Relaxed structures from a DFT study of pyridine adsorbed on AlN(0001), with three F for every four top Al atoms

They can include metastable forms and reference structures, such as a clean host or a free molecule. Learned potentials proposed many of the starting structures, and made any amorphous part.

A slab (Al48C5F9H14N49), relaxed in r2SCAN+rVV10 with the first 57 atoms held:
125
Lattice="10.7517 0 0 -5.3759 9.3113 0 0 0 32" pbc="T T F"
H 1.787 0.009 5
H -0.885 1.552 5
H 1.787 3.095 5
H 7.163 3.113 5
H 4.49 4.655 5
H 1.787 6.216 5
H 7.163 6.198 5
H -0.885 7.759 5
H 1.787 9.302 5
N 7.169 0.002 6.022
N 4.48 1.552 6.022
N 9.854 1.552 6.023
N 1.793 3.105 6.023
N 7.169 3.102 6.022
N -0.896 4.656 6.022
N 4.478 4.656 6.023
N -3.583 6.209 6.022
N 1.793 6.206 6.023
N -0.898 7.759 6.023
N 4.48 7.759 6.022
N -3.583 9.309 6.023
Al 3.621 0.064 6.586
Al 0.896 1.552 6.617
Al 6.199 1.552 6.586
Al 3.621 3.04 6.586
Al -1.755 3.167 6.586
Al 0.823 4.655 6.586
Al 6.272 4.656 6.617
Al -1.755 6.144 6.586
Al 3.621 6.271 6.586
Al 0.896 7.759 6.617
Al 6.199 7.759 6.586
Al 3.621 9.248 6.586
N 3.584 0 8.481
N 8.96 0 8.481
N 0.896 1.552 8.481
N 6.272 1.552 8.481
N -1.792 3.104 8.481
N 3.584 3.104 8.481
N 0.896 4.656 8.481
N 6.272 4.656 8.481
N -1.792 6.207 8.481
N 3.584 6.207 8.481
N -4.48 7.759 8.481
N 0.896 7.759 8.481
Al 1.792 0 9.069
Al 7.168 0 9.069
Al -0.896 1.552 9.069
Al 4.48 1.552 9.069
Al 1.792 3.104 9.069
Al 7.168 3.104 9.069
Al -0.896 4.656 9.069
Al 4.48 4.656 9.069
Al -3.584 6.207 9.069
Al 1.792 6.207 9.069
Al -0.896 7.759 9.069
Al 4.48 7.759 9.069
N 4.482 1.553 10.944
N 1.788 3.108 10.945
N 7.168 3.093 10.935
N 4.475 4.651 10.931
N -3.566 6.227 10.916
N -0.875 7.757 10.948
N 1.789 0.015 10.974
N 9.839 1.56 10.963
N -0.903 4.645 10.964
N 1.8 6.208 10.974
N 4.472 7.749 10.955
N 1.788 9.299 10.961
Al 6.283 4.668 11.463
Al 6.259 7.745 11.53
Al -1.76 9.309 11.537
Al 6.271 1.545 11.57
Al 0.87 1.587 11.554
Al 3.581 3.1 11.566
Al 8.935 3.108 11.617
Al 0.891 4.656 11.59
Al -1.778 6.21 11.567
Al 3.597 6.189 11.603
Al 0.903 7.751 11.617
Al 3.58 9.305 11.59
N 6.312 4.72 13.27
N 6.255 1.548 13.449
N 0.871 1.573 13.447
N 3.586 3.095 13.442
N -1.78 6.227 13.439
N -4.469 7.769 13.417
N -1.784 9.302 13.427
N 8.874 3.11 13.541
N 0.885 4.641 13.461
N 3.65 6.143 13.513
N 0.893 7.74 13.525
N 3.584 9.289 13.463
Al 1.788 0.024 13.72
Al 7.016 3.161 14.01
Al 4.608 4.559 14.003
Al -3.574 6.199 13.982
Al 7.176 0.009 14.095
Al 9.817 1.544 14.127
Al 4.474 1.558 14.113
Al 1.796 3.114 14.101
Al -0.907 4.665 14.11
Al 1.826 6.159 14.101
Al -0.91 7.751 14.096
Al 4.495 7.751 14.11
F 5.632 3.549 15.263
F 7.034 5.975 15.628
F 4.306 1.315 15.746
F 1.899 3.039 15.748
F 7.143 0.128 15.752
F -0.83 1.542 15.775
F -0.899 4.83 15.76
F 1.967 6.128 15.757
F 4.701 7.786 15.754
H -3.262 8.329 15.764
N -1.232 7.886 16.026
C -2.438 8.28 16.475
H 0.709 7.39 16.57
C -0.249 7.727 16.933
C -2.717 8.55 17.791
H -3.714 8.862 18.068
C -0.449 7.98 18.277
C -1.69 8.406 18.716
H 0.38 7.844 18.958
H -1.864 8.621 19.763

A slab (Al48C5F9H14N49), relaxed in r2SCAN+rVV10 with the first 57 atoms held:
125
Lattice="10.7517 0 0 -5.3759 9.3113 0 0 0 32" pbc="T T F"
H 1.787 0.009 5
H -0.885 1.552 5
H 1.787 3.095 5
H 7.163 3.113 5
H 4.49 4.655 5
H 1.787 6.216 5
H 7.163 6.198 5
H -0.885 7.759 5
H 1.787 9.302 5
N 7.169 0.002 6.022
N 4.48 1.552 6.022
N 9.854 1.552 6.023
N 1.793 3.105 6.023
N 7.169 3.102 6.022
N -0.896 4.656 6.022
N 4.478 4.656 6.023
N -3.583 6.209 6.022
N 1.793 6.206 6.023
N -0.898 7.759 6.023
N 4.48 7.759 6.022
N -3.583 9.309 6.023
Al 3.621 0.064 6.586
Al 0.896 1.552 6.617
Al 6.199 1.552 6.586
Al 3.621 3.04 6.586
Al -1.755 3.167 6.586
Al 0.823 4.655 6.586
Al 6.272 4.656 6.617
Al -1.755 6.144 6.586
Al 3.621 6.271 6.586
Al 0.896 7.759 6.617
Al 6.199 7.759 6.586
Al 3.621 9.248 6.586
N 3.584 0 8.481
N 8.96 0 8.481
N 0.896 1.552 8.481
N 6.272 1.552 8.481
N -1.792 3.104 8.481
N 3.584 3.104 8.481
N 0.896 4.656 8.481
N 6.272 4.656 8.481
N -1.792 6.207 8.481
N 3.584 6.207 8.481
N -4.48 7.759 8.481
N 0.896 7.759 8.481
Al 1.792 0 9.069
Al 7.168 0 9.069
Al -0.896 1.552 9.069
Al 4.48 1.552 9.069
Al 1.792 3.104 9.069
Al 7.168 3.104 9.069
Al -0.896 4.656 9.069
Al 4.48 4.656 9.069
Al -3.584 6.207 9.069
Al 1.792 6.207 9.069
Al -0.896 7.759 9.069
Al 4.48 7.759 9.069
N 9.853 1.549 10.94
N 4.483 1.558 10.944
N 1.791 3.104 10.944
N -0.888 4.66 10.943
N 7.169 6.203 10.943
N -0.889 7.759 10.943
N 1.791 0 10.967
N 7.162 3.105 10.964
N 4.475 4.665 10.954
N 1.795 6.209 10.962
N 4.477 7.755 10.951
N 1.791 9.302 10.951
Al 3.61 0.001 11.544
Al 0.884 1.571 11.546
Al -1.774 3.112 11.534
Al 6.26 7.739 11.546
Al 6.265 1.53 11.556
Al 3.581 3.108 11.579
Al 0.9 4.655 11.588
Al 6.258 4.671 11.554
Al -1.784 6.209 11.574
Al 3.581 6.216 11.606
Al 0.894 7.753 11.596
Al 3.583 9.304 11.577
N 3.592 0.018 13.428
N 0.875 1.547 13.427
N -1.793 3.11 13.412
N 3.581 3.109 13.443
N 6.273 4.657 13.441
N -1.787 6.21 13.434
N -4.473 7.749 13.441
N 3.591 9.305 13.448
N 6.276 1.544 13.456
N 0.896 4.637 13.463
N 3.599 6.233 13.507
N 0.88 7.76 13.467
Al 1.801 0.003 13.761
Al 7.172 3.104 13.78
Al 4.471 1.571 14.104
Al 9.829 1.563 14.06
Al 1.797 3.096 14.104
Al 4.473 4.645 14.096
Al -0.895 4.667 14.094
Al -3.551 6.195 14.089
Al 1.772 6.202 14.09
Al -0.908 7.756 14.106
Al 4.493 7.789 14.105
Al 1.797 9.29 14.105
H 0.866 0.227 15.748
F 4.539 1.524 15.749
F 9.755 1.615 15.711
F 1.806 2.804 15.733
F -1.065 4.592 15.731
F 4.564 4.594 15.748
F 1.753 6.151 15.747
F 7.073 6.172 15.737
F -1.144 7.84 15.738
F 1.911 9.266 15.753
N 4.876 7.965 16.022
C -4.859 8.756 16.427
H 3.486 6.544 16.615
C 4.322 7.146 16.937
C -4.321 8.731 17.687
H 1.877 0.079 17.927
C 4.802 7.07 18.233
C 5.88 7.848 18.611
H 4.328 6.382 18.918
H -4.464 7.782 19.612

A slab (Al48C5F9H14N49), relaxed in r2SCAN+rVV10 with the first 57 atoms held:
125
Lattice="10.7517 0 0 -5.3759 9.3113 0 0 0 32" pbc="T T F"
H 1.787 0.009 5
H -0.885 1.552 5
H 1.787 3.095 5
H 7.163 3.113 5
H 4.49 4.655 5
H 1.787 6.216 5
H 7.163 6.198 5
H -0.885 7.759 5
H 1.787 9.302 5
N 7.169 0.002 6.022
N 4.48 1.552 6.022
N 9.854 1.552 6.023
N 1.793 3.105 6.023
N 7.169 3.102 6.022
N -0.896 4.656 6.022
N 4.478 4.656 6.023
N -3.583 6.209 6.022
N 1.793 6.206 6.023
N -0.898 7.759 6.023
N 4.48 7.759 6.022
N -3.583 9.309 6.023
Al 3.621 0.064 6.586
Al 0.896 1.552 6.617
Al 6.199 1.552 6.586
Al 3.621 3.04 6.586
Al -1.755 3.167 6.586
Al 0.823 4.655 6.586
Al 6.272 4.656 6.617
Al -1.755 6.144 6.586
Al 3.621 6.271 6.586
Al 0.896 7.759 6.617
Al 6.199 7.759 6.586
Al 3.621 9.248 6.586
N 3.584 0 8.481
N 8.96 0 8.481
N 0.896 1.552 8.481
N 6.272 1.552 8.481
N -1.792 3.104 8.481
N 3.584 3.104 8.481
N 0.896 4.656 8.481
N 6.272 4.656 8.481
N -1.792 6.207 8.481
N 3.584 6.207 8.481
N -4.48 7.759 8.481
N 0.896 7.759 8.481
Al 1.792 0 9.069
Al 7.168 0 9.069
Al -0.896 1.552 9.069
Al 4.48 1.552 9.069
Al 1.792 3.104 9.069
Al 7.168 3.104 9.069
Al -0.896 4.656 9.069
Al 4.48 4.656 9.069
Al -3.584 6.207 9.069
Al 1.792 6.207 9.069
Al -0.896 7.759 9.069
Al 4.48 7.759 9.069
N 4.481 1.537 10.948
N 1.789 3.093 10.942
N 7.155 3.088 10.937
N -0.931 4.643 10.93
N 4.474 4.651 10.923
N -3.575 6.244 10.926
N 1.785 0.022 10.971
N -0.894 1.56 10.985
N 1.806 6.208 10.95
N -0.871 7.762 10.96
N 4.488 7.756 10.97
N 1.794 9.296 10.97
Al 3.592 3.091 11.531
Al 0.867 4.653 11.479
Al 6.279 4.677 11.46
Al 6.264 1.533 11.582
Al 0.895 1.568 11.624
Al 8.925 3.104 11.599
Al -1.784 6.214 11.551
Al 3.605 6.195 11.576
Al 0.914 7.74 11.616
Al -4.472 7.781 11.599
Al -1.793 9.304 11.589
Al 3.588 9.307 11.599
N 0.813 4.65 13.306
N 6.288 4.728 13.267
N 3.598 3.089 13.4
N -1.778 6.212 13.414
N 6.248 1.526 13.477
N 8.844 3.116 13.515
N 3.638 6.142 13.487
N 0.955 7.673 13.537
N -4.453 7.798 13.51
N -1.798 9.287 13.469
N 3.599 9.298 13.478
N 0.91 1.635 13.562
Al 6.994 3.167 14.002
Al 1.835 3.259 13.968
Al 4.589 4.556 14.006
Al -0.931 4.659 14.043
Al 1.837 6.039 13.996
Al -3.558 6.195 13.976
Al 1.805 0.045 14.14
Al 4.452 1.532 14.101
Al 9.799 1.576 14.118
Al -0.882 7.73 14.089
Al 4.491 7.744 14.101
Al 1.809 9.289 14.122
F 5.601 3.567 15.264
F 2.316 4.587 15.266
F 7.206 5.76 15.602
F 4.061 1.532 15.725
F -0.582 4.609 15.675
F -0.986 7.697 15.748
F 7.117 0.048 15.776
F 9.731 1.587 15.779
F 4.48 7.566 15.76
N 1.674 0.184 16.108
H 1.291 2.232 16.093
H -3.377 7.464 16.417
C 1.494 1.372 16.715
C -3.513 8.419 16.896
C 1.505 1.537 18.079
C -3.492 8.503 18.273
H 1.345 2.523 18.491
H -3.335 7.6 18.846
C 1.708 0.423 18.88
H 1.722 0.517 19.959

A slab (Al48C5F9H14N49), relaxed in r2SCAN+rVV10 with the first 57 atoms held:
125
Lattice="10.7517 0 0 -5.3759 9.3113 0 0 0 32" pbc="T T F"
H 1.787 0.009 5
H -0.885 1.552 5
H 1.787 3.095 5
H 7.163 3.113 5
H 4.49 4.655 5
H 1.787 6.216 5
H 7.163 6.198 5
H -0.885 7.759 5
H 1.787 9.302 5
N 7.169 0.002 6.022
N 4.48 1.552 6.022
N 9.854 1.552 6.023
N 1.793 3.105 6.023
N 7.169 3.102 6.022
N -0.896 4.656 6.022
N 4.478 4.656 6.023
N -3.583 6.209 6.022
N 1.793 6.206 6.023
N -0.898 7.759 6.023
N 4.48 7.759 6.022
N -3.583 9.309 6.023
Al 3.621 0.064 6.586
Al 0.896 1.552 6.617
Al 6.199 1.552 6.586
Al 3.621 3.04 6.586
Al -1.755 3.167 6.586
Al 0.823 4.655 6.586
Al 6.272 4.656 6.617
Al -1.755 6.144 6.586
Al 3.621 6.271 6.586
Al 0.896 7.759 6.617
Al 6.199 7.759 6.586
Al 3.621 9.248 6.586
N 3.584 0 8.481
N 8.96 0 8.481
N 0.896 1.552 8.481
N 6.272 1.552 8.481
N -1.792 3.104 8.481
N 3.584 3.104 8.481
N 0.896 4.656 8.481
N 6.272 4.656 8.481
N -1.792 6.207 8.481
N 3.584 6.207 8.481
N -4.48 7.759 8.481
N 0.896 7.759 8.481
Al 1.792 0 9.069
Al 7.168 0 9.069
Al -0.896 1.552 9.069
Al 4.48 1.552 9.069
Al 1.792 3.104 9.069
Al 7.168 3.104 9.069
Al -0.896 4.656 9.069
Al 4.48 4.656 9.069
Al -3.584 6.207 9.069
Al 1.792 6.207 9.069
Al -0.896 7.759 9.069
Al 4.48 7.759 9.069
N -0.875 1.542 10.948
N 7.168 3.101 10.95
N -0.897 4.655 10.933
N 4.471 4.658 10.94
N 7.165 6.208 10.936
N -0.879 7.79 10.933
N 1.8 9.31 10.946
N 4.471 1.558 10.958
N 1.778 3.101 10.972
N 1.78 6.204 10.958
N 4.487 7.752 10.966
N -3.587 9.3 10.969
Al 6.263 1.535 11.545
Al -1.77 3.091 11.517
Al 6.255 4.663 11.514
Al -1.775 6.234 11.484
Al 3.579 0.007 11.593
Al 0.907 1.536 11.614
Al 3.575 3.114 11.585
Al 0.878 4.659 11.597
Al 3.57 6.206 11.584
Al 6.275 7.746 11.602
Al 0.906 7.766 11.586
Al 3.592 9.308 11.579
N -1.751 6.273 13.315
N 8.979 0.004 13.448
N 6.275 1.566 13.433
N 8.966 3.086 13.399
N 6.27 4.644 13.385
N 3.581 0.02 13.489
N 0.918 1.51 13.515
N 3.571 3.136 13.462
N 0.8 4.658 13.5
N 3.556 6.195 13.458
N 6.306 7.676 13.523
N 0.913 7.787 13.457
Al 7.178 3.11 13.805
Al -1.031 4.696 13.992
Al -3.473 6.095 13.97
Al -0.867 7.778 14.044
Al 7.191 0.011 14.1
Al -0.889 1.54 14.094
Al 4.481 1.587 14.075
Al 1.77 3.125 14.091
Al 4.477 4.675 14.086
Al 1.762 6.214 14.113
Al 4.452 7.738 14.083
Al -3.577 9.257 14.132
F -2.515 4.908 15.227
F 7.171 0.198 15.74
F 4.556 1.655 15.732
F -0.918 1.835 15.73
F 1.8 3.219 15.75
F 4.886 4.809 15.7
F -1.046 7.513 15.681
F 4.447 7.843 15.738
F 1.714 6.185 15.762
H 6.505 6.981 15.957
N -3.546 8.944 16.085
H 2.404 1.577 16.54
C -3.757 7.711 16.592
C 2.279 0.581 16.933
C -3.493 7.367 17.895
H 7.062 6.356 18.223
C 2.561 0.312 18.259
C -2.995 8.343 18.749
H 2.93 1.116 18.881
H -2.766 8.105 19.779

A slab (Al48F9H9N48), relaxed in r2SCAN+rVV10 with the first 57 atoms held:
114
Lattice="10.7517 0 0 -5.3759 9.3113 0 0 0 28" pbc="T T F"
H 1.787 0.009 5
H -0.885 1.552 5
H 1.787 3.095 5
H 7.163 3.113 5
H 4.49 4.655 5
H 1.787 6.216 5
H 7.163 6.198 5
H -0.885 7.759 5
H 1.787 9.302 5
N 7.169 0.002 6.022
N 4.48 1.552 6.022
N 9.854 1.552 6.023
N 1.793 3.105 6.023
N 7.169 3.102 6.022
N -0.896 4.656 6.022
N 4.478 4.656 6.023
N -3.583 6.209 6.022
N 1.793 6.206 6.023
N -0.898 7.759 6.023
N 4.48 7.759 6.022
N -3.583 9.309 6.023
Al 3.621 0.064 6.586
Al 0.896 1.552 6.617
Al 6.199 1.552 6.586
Al 3.621 3.04 6.586
Al -1.755 3.167 6.586
Al 0.823 4.655 6.586
Al 6.272 4.656 6.617
Al -1.755 6.144 6.586
Al 3.621 6.271 6.586
Al 0.896 7.759 6.617
Al 6.199 7.759 6.586
Al 3.621 9.248 6.586
N 3.584 0 8.481
N 8.96 0 8.481
N 0.896 1.552 8.481
N 6.272 1.552 8.481
N -1.792 3.104 8.481
N 3.584 3.104 8.481
N 0.896 4.656 8.481
N 6.272 4.656 8.481
N -1.792 6.207 8.481
N 3.584 6.207 8.481
N -4.48 7.759 8.481
N 0.896 7.759 8.481
Al 1.792 0 9.069
Al 7.168 0 9.069
Al -0.896 1.552 9.069
Al 4.48 1.552 9.069
Al 1.792 3.104 9.069
Al 7.168 3.104 9.069
Al -0.896 4.656 9.069
Al 4.48 4.656 9.069
Al -3.584 6.207 9.069
Al 1.792 6.207 9.069
Al -0.896 7.759 9.069
Al 4.48 7.759 9.069
N 7.172 0 10.948
N 4.48 1.552 10.94
N 1.79 3.108 10.948
N 7.163 3.1 10.94
N 4.479 4.65 10.94
N -3.573 6.227 10.921
N 1.781 0.015 10.963
N 9.844 1.56 10.963
N -0.904 4.64 10.96
N 1.804 6.201 10.963
N 4.47 7.745 10.96
N -0.878 7.757 10.963
Al 3.591 0.014 11.514
Al 6.281 4.671 11.498
Al -1.791 6.189 11.545
Al 6.256 7.751 11.545
Al 6.268 1.549 11.572
Al 0.874 1.586 11.566
Al 3.583 3.099 11.573
Al 8.933 3.101 11.619
Al 0.89 4.655 11.594
Al 3.595 6.183 11.619
Al 0.936 7.757 11.566
Al 3.586 9.306 11.594
N 6.319 4.737 13.319
N 6.247 1.548 13.443
N 3.592 3.081 13.444
N -1.777 6.22 13.43
N -4.477 7.779 13.43
N -1.802 9.296 13.415
N 0.881 1.575 13.459
N 8.87 3.103 13.531
N 0.877 4.646 13.462
N 3.628 6.129 13.531
N 0.923 7.758 13.459
N 3.585 9.29 13.461
Al 1.774 0.022 13.79
Al -0.869 7.756 13.789
Al 7.019 3.152 14.03
Al 4.596 4.551 14.03
Al -3.571 6.231 14.033
Al 7.181 0.019 14.105
Al 9.816 1.542 14.133
Al 4.482 1.555 14.146
Al 1.801 3.124 14.106
Al -0.908 4.647 14.127
Al 1.804 6.168 14.133
Al 4.478 7.744 14.127
F 5.598 3.488 15.266
F 7.11 0.18 15.742
F 4.227 1.11 15.722
F 1.975 3.138 15.743
F 7.129 6.142 15.679
F -0.803 1.554 15.77
F -0.995 4.78 15.763
F 1.749 6.286 15.77
F 4.636 7.735 15.763
